rutile germanium dioxide (P42/mnm, no. 136), Os-for-Ge substitution (Os_Ge), charge 0, spin 1, about D2h symmetry, nucleus: Ge with 6 O at 1.86 to 1.93 Å, 2.93 Å from the atom with the most spin, mean of 2 alike; DFT-HSE06 (remark: the isotropic part lacks core polarization); a_iso(⁷³Ge) 4.22 MHz; ⁷³Ge axial hyperfine parameter b (defined by A∥ = a + 2b) 0.08 MHz
3C-silicon carbide (F-43m, no. 216), Zn-for-Si substitution (Zn_Si), 3C polytype, charge +1, spin 3/2, about Td symmetry, nucleus: Si with 4 C at 1.88 to 1.89 Å, 4.64 Å from the atom with the most spin, mean of 12 alike; PBEsol on HSE06 geometries (remark: the isotropic part lacks core polarization); ²⁹Si Fermi contact term 0.39 MHz; anisotropic ²⁹Si hyperfine constant b (A∥ = a + 2b) -0.38 MHz
antiferrodistortive strontium titanate, Ru-for-Ti substitution (Ru_Ti), net spin 3 μB at charge +1 and 2 μB at charge 0; HISS (remark: depends on the cell's size; may include a distortion of the host itself; such values missed their lab check); reorganisation energy λ for q = +1, starting at the q = 0 equilibrium geometry 0.97 eV; Huang-Rhys parameter for charge state +1, from the relaxed geometry of charge state 0 16; effective vibrational quantum ħΩ at charge +1 along the generalized coordinate Q between charge states +1 and 0 52 meV; reorganisation energy λ for q = 0, starting at the q = +1 equilibrium geometry 1.00 eV; Huang-Rhys parameter for charge state 0, from the relaxed geometry of charge state +1 16; effective vibrational quantum ħΩ at charge 0 along the generalized coordinate Q between charge states +1 and 0 55 meV
hydroxylated (-111) face of monoclinic-phase HfO2 bearing 2.3 terminal and 2.3 bridging OH groups per square nanometer, In atom (in C2H6In; bonded to 2 C, and to 2 O of the surface) of the adsorbed product of the step O-H* + InMe3 → O-InMe2* + CH4, coverage 0.76 per nm²; HSE06 ΔSCF on r2SCAN+rVV10 geometries (remark: its lab check passed, but had no case like this; its calibration, in a metal, may not carry over; the product may have lower forms); binding energy Eb of the indium 3d5/2 level with respect to the vacuum level of the surface without adsorbates (calibrated to one measured line) 449.60 eV
tungsten (W) (Im-3m, no. 229), ordered alloy with selenium at a site fraction x = 1/16 on the tungsten sublattice, neutral W15Se cell of symmetry Pm-3m, in tension along [100], other stresses relaxed; DFT-r2SCAN; ΔV/V0 at 15% tensile strain 4.4 %; ΔV/V0 at 16.2% tensile strain 4.5 %; ΔV/V0 at 17.5% tensile strain 4.5 %
Ti2CN (I41/amd, no. 141), Ir-for-Ti substitution (Ir_Ti), an ordered alloy; RPBE on r2SCAN geometries (remark: not checked against measurements); heat of solution of iridium (references: bulk Ir and bulk Ti) 4.97 eV
amorphous Si3N4 slab terminated by NH2 (4.3 nm⁻²) and NH (4.3 nm⁻²), Si atom (in a molecule with no bond to the surface; bonded to N and 3 C; one of 2 alike) of intact adsorbed SiMe3(NHSiMe3), coverage 0.86 per nm²; PBEsol ΔSCF on r2SCAN+rVV10 geometries (remark: its lab check passed, but had no case like this; one small patch, and a learned potential made the glass; the surface is metastable, as it has a lower form); binding energy Eb of the silicon 2p3/2 level with respect to the vacuum level of the surface without adsorbates (calibrated to one measured line) 104.36 eV; binding energy offset of the silicon 2p3/2 photoemission peak from the substrate's own peak -0.75 eV
amorphous In-Zn oxide (In:Zn = 1:2), Zn atom (bonded to 5 O; 2.45 Å from the defect) at interstitial H (charge +1; as a hydroxyl; nearest metals Zn at 2.4 Å, Zn at 2.5 Å, Zn at 2.6 Å, In at 2.7 Å and Zn at 3.0 Å); LAK on r2SCAN geometries (remark: such values missed their lab check; a learned potential made the glass); ⁶⁷Zn C_Q 17.3 MHz
Ru (P63/mmc), ordered alloy with Se on 1 of 16 Ru sites, neutral Ru15Se cell of symmetry Pm, in tension along [0001], other stresses relaxed; DFT-r2SCAN (remark: run without spin, though a magnetic state lies lower at the highest stress; the cell distorts with no load, and only one orientation of that was followed); ΔV/V0 at 1% tensile strain 0.5 %; ΔV/V0 at 2.5% tensile strain 1.3 %; ΔV/V0 at 5% tensile strain 2.8 %; ΔV/V0 at 7.5% tensile strain 4.5 %; ΔV/V0 at 8.8% tensile strain 5.3 %; ΔV/V0 at 10% tensile strain 6.0 %
periclase (magnesium oxide), complex of a Ga-for-Mg substitution and a Na-for-Mg substitution (Ga_Mg–Na_Mg), charge -1, spin 1/2, about C2v symmetry, nucleus: Mg with 6 O at 2.07 to 2.14 Å, 4.15 Å from the atom with the most spin, mean of 2 alike; DFT-HSE06 (remark: this charge is never the stable one; the isotropic part lacks core polarization); isotropic HFCC of magnesium-25 -6.76 MHz; anisotropic ²⁵Mg hyperfine coupling constant b (A∥ = a + 2b) -0.31 MHz
fluorinated anatase TiO2(101) slab with F densities of 5.2 nm⁻² (terminal) and 5.2 nm⁻² (bridging), Si atom (in H2ISi; bonded to 2 H and I, and to F of the surface) of reacted SiH2I2 (split into FH2ISi (with F from the slab, with no bond to the surface) and I (on Ti)), coverage 0.86 per nm²; r2SCAN ΔSCF on r2SCAN+rVV10 geometries (remark: not checked against measurements; other products may be lower); ΔBE(Si 2p3/2) vs. Si bonded to 2 H and 2 I in SiH2I2(g) 0.06 eV; initial-state contribution to the Si 2p3/2 core-level shift relative to Si bonded to 2 H and 2 I in gas-phase SiH2I2 0.42 eV; Si 2p3/2 final-state shift with respect to Si bonded to 2 H and 2 I in the free SiH2I2 molecule -0.36 eV
Ir(hfac)(CO)2 adsorbed on Ir(111) precovered with 15.5 Zn per nm², 1.61 nm² cell, hfac: hexafluoroacetylacetonate; optB88-vdW//rev-vdW-DF2 (remark: the same calculation in rev-vdW-DF2 missed its lab check on clean surfaces; it binds differently on the clean surface); change in E_ads with respect to the pristine surface (positive = less strongly bound) 1.52 eV
Si0.5Ge0.5(100) with OH at each dimer's Si site and H at its Ge site, arranged on alternate sides of the dimer row, band of the antisymmetric deformation of CH3 bonded to Si (6 modes per cell) at the reacting site after the step O-H* + SiMe3(NMe2) → O-SiMe3* + HNMe2, 1.2 nm² cell; rev-vdW-DF2 (remark: one random arrangement of the alloy; the product may have lower forms); mean harmonic wavenumber weighted by IR intensity 1400 cm-1
aqueous cleavage of the Si-Ge bond of Si(OH)2-Ge on an edge of a ten-atom cage cut from silicon and capped with H, as on a (100) face, with Si elsewhere (a cluster model of SiGe) by HF, 3 further explicit waters, etchant at 1 mol/L, associative path; PBE0-D3(BJ)/SMD//B3LYP-D4 (remark: this method missed its lab check; ωB97M-V's barriers for Ge and SiGe are far above those from measured etch rates); activation free energy at 25 °C (largest rise from the reactants or any earlier minimum) 53.4 kJ mol⁻¹; log10 of the per-bond transition state theory rate in s⁻¹ at 25 °C in 1 M etchant 3.4
Rh(chd)* → Rh(cyclo[CH2CHCHCHCHCH])* + H* on Rh(211), chd: 1,3-cyclohexadiene; harmonic transition-state theory on RPBE//rev-vdW-DF2 (remark: an adsorbate's ring lies on the surface, and has nearly left its metal); common logarithm of the rate constant of the back reaction in s⁻¹ per site, at 300 °C and unit coverages 6.8
gaseous TeH(hmds), name: (bis(trimethylsilyl)amido)hydridotellurium; ωB97M-V without VV10//ωB97X-D3(BJ) (remark: not checked against measurements); mean static electronic polarizability volume α′ 25.0 Å³
aqueous Si(SiH3)2F-SiH3 + H3O⁺ reaction (acid hydrolysis of the Si–Si bond in a cluster model of silicon), 3 further explicit waters, etchant at 1 mol/L, an alternative to the lowest path found, direct path with no adduct; ωB97M-V/C-PCM//B3LYP-D4 (remark: this method missed its lab check; probably too high, as the hydronium must stay beside the bond); activation free energy at 25 °C (largest rise from the reactants or any earlier minimum) 183.6 kJ mol⁻¹
perovskite BaTiO3 with 4 Na for Ba and 4 Ta for Ti in 8 formula units, one quasi-random cell, stress-free; DFT-PBEsol (remark: not checked against measurements); E − 0.5 E(perovskite BaTiO3) − 0.5 E(perovskite NaTaO3) 108.4 meV per formula unit
adsorbed magnesium cluster of 5 atoms on clean TaC(100), lowest heaped or upright form; r2SCAN+rVV10; minimum Mg-Mg interatomic distance in the cluster 3.03 Å; min. distance to a surface carbon atom 2.21 Å; μ_spin(cluster), Hirshfeld 0.0 μB; binding energy of the cluster to the surface, relative to the free cluster in the same frozen geometry (positive if bound) 7.01 eV
N_O point defect close to the interface of amorphous HfO2 on amorphous InGa3Zn2O8, 2.3 Å into the amorphous InGa3Zn2O8 from interface 1, at a site bonded to 2 Ga + 1 In; DFT-HSE06 (remark: one site in one model; a metastable level; the glass itself may hold the carrier; includes a wider rearrangement of the stack; not converged with the cell's size; this method missed its lab check; includes rebonding); total mass-weighted displacement, +3/+2 29.5 amu^½ Å
SiH3Cl on Si-terminated tetragonal WSi2(112) in the presence of preadsorbed fluorine (16.9 × 10¹⁴ atoms/cm²), 1.24 nm² cell; rev-vdW-DF2 (remark: this method missed its lab check on clean surfaces; the surface itself rearranges; the layer has a lower arrangement that the search missed; may include a further rebuilding of the surface); adsorption energy E_ads (negative = bound) -0.27 eV; change in E_ads with respect to the pristine surface (positive = less strongly bound) 0.07 eV
reaction O2* → 2 O* on Al/Cu-terminated η2-CuAl(001) (axes b < c < a); RPBE//rev-vdW-DF2 (remark: not checked against measurements); reaction energy for separately adsorbed reactants and products -3.79 eV
(100) LiF, ligand transfer F* + Hacac → acac* + HF, which hands acac to a top Li atom (originally bonded to 5 F), 1.18 nm² cell; RPBE//r2SCAN+rVV10 (remark: not checked against measurements); initial-state adsorption energy E_ads (negative values indicate binding) 0.27 eV
ordered AlSb0.5As0.5 (P-4m2, no. 115), interstitial Ar (Ar_i), an ordered alloy, in the growth that favours it most, with chemical potentials relative to the elements of 0 eV for Ar; r2SCAN+rVV10 with HSE06 band edges (remark: a lower state may be missing; not checked against measurements); defect formation energy at the valence band maximum (q = +2) 3.50 eV; defect formation energy at the valence band maximum (q = +1) 3.63 eV; defect formation energy at the valence band maximum (q = 0) 3.64 eV; defect formation energy with EF halfway between the VBM and CBM 3.64 eV
GaN (F-43m), in tension along [100], other stresses relaxed; DFT-r2SCAN; ΔV/V0 at 1% tensile strain 0.3 %; ΔV/V0 at 2.5% tensile strain 0.8 %; ΔV/V0 at 5% tensile strain 1.6 %; ΔV/V0 at 7.5% tensile strain 2.6 %; ΔV/V0 at 10% tensile strain 3.6 %; ΔV/V0 at 12.5% tensile strain 4.7 %
amorphous In-Ga-Zn oxide (In:Ga:Zn = 3:2:1), O atom (neighbours Ga at 1.81 Å (which has 4 O), Zn at 1.98 Å (5 O), In at 2.09 Å (5 O); 2.96 Å from the defect) at an O vacancy (charge +2; the missing O was bonded to 3 In and 1 Ga; nearest metals Ga at 2.1 Å, In at 2.3 Å, In at 2.4 Å, In at 2.8 Å and Zn at 2.9 Å), 1 eV broadening, energy scale calibrated to ZnO's measured peak; r2SCAN with half a core hole (remark: not checked against measurements; a learned potential made the glass; includes a lasting rearrangement of the glass); O K-edge absorption cross section at the 1st of 2 peaks 1.04 Mb; oxygen K-edge photoabsorption cross section at peak 2 of 2 0.91 Mb
cubic ZnS (F-43m) with Al on 6.25% of the Zn sites (1.6×10²¹ cm⁻³), periodic array of neutral dopants, at the undoped r2SCAN lattice, site symmetry -43m; DFT-r2SCAN (remark: not checked against measurements); mean bond distance between the aluminum atom and its first neighbours 2.279 Å; deviation of the aluminum position from the ideal site 0.00 Å; average nearest-neighbor distance of the replaced atom in the undoped crystal 2.334 Å
monoclinic zirconia, complex of a Mg-for-Zr substitution and an Y-for-Zr substitution (Mg_Zr–Y_Zr), charge 0, spin 1/2, about C1 symmetry, nucleus: O with 1 O at 1.32 Å, 1 Zr at 2.28 Å and 1 Y at 2.40 Å, 1.32 Å from the atom with the most spin; r2SCAN on HSE06 geometries (remark: the sign means little, as η is near 1); e²qQ/h for ¹⁷O -14.7 MHz
bare Al(111), ordered monolayer of the phosphonic acid C12H24F3O3P (R-PO(OH)2 → RPO3H* + ½ H2, R = 12,12,12-trifluorododecyl), 4.84 molecules per nm², 1 per cell; optB88-vdW on rev-vdW-DF2 geometries (remark: this kind of calculation missed its lab check; such changes were mostly too negative; noisy by about 0.05 eV; a thicker slab binds a little more weakly); coating-induced work function change -0.41 eV
zircon-type hafnium silicate, Co-for-Hf substitution (Co_Hf), charge +1, spin 3, about C1 symmetry, nucleus: O with 1 Si at 1.63 Å, 1 Co at 1.97 Å and 1 Hf at 2.25 Å, 1.97 Å from the atom with the most spin; r2SCAN on HSE06 geometries (remark: a lower, rearranged state exists; the ground state is unsure); spin density integrated over the atom's Voronoi cell 0.151 electrons
4H-SiC(1-100) with an overlayer of SiO2, Si atom (bonded to 2 O at 1.64 to 1.66 Å, 1 C at 1.97 Å and 1 Si at 2.48 Å; 1.4 Å from the defect's centre; 1.6 Å into the amorphous SiO2 from the interface) at an O vacancy (charge 0; 2.6 Å into the amorphous SiO2 from the interface) in a stack; HSE06 ΔSCF (remark: atoms' shifts narrowly missed their lab check; one small model of the interface; the frozen core made Si's shifts 12% too large in test molecules; includes this model's interface dipole); shift in the silicon 2p core-electron binding energy from its mean inside the pristine 4H-SiC 1.30 eV
A-type lanthanum oxide, complex of a N-for-O substitution and a N-for-O substitution (N_O–N_O), charge +2, spin 1, on the O site with 6 La at a mean 2.73 Å and the O site with 4 La at a mean 2.39 Å, about Cs symmetry; DFT-HSE06; total lanthanum spin population 0.23 electrons; total nitrogen spin population 1.65 electrons; total oxygen spin population 0.12 electrons